Simulation summary

Formula & Case & Theory & d(V–Cl) for the bond broken by the reaction [Å] & V-Cl MBO (bond broken on reaction) & d(Al–C) for the bond broken by the reaction [Å] & Al-C MBO (bond broken on reaction) & V–C distance (bond formed in the reaction) [Å] & V-C Mayer bond order (bond formed by the reaction) \\
\hline
association complex formed by VOCl$_{3}$ and Al(CH$_{3}$)$_{3}$ in the gas phase before they exchange ligands to yield VO(CH$_{3}$)Cl$_{2}$ and Al(CH$_{3}$)$_{2}$Cl & spin singlet & ωB97X-D3(BJ) & 2.20 & 1.10 & 2.27 & 0.33 & 2.18 & 0.88 \\
V(CH$_{3}$)Cl$_{3}$···Al(CH$_{3}$)$_{2}$Cl product complex formed by gas-phase ligand exchange between VCl$_{4}$ and Al(CH$_{3}$)$_{3}$ & S = 1/2 & ωB97X-D3(BJ) & 2.45 & 0.58 & 4.38 & 0.00 & 2.01 & 1.14 \\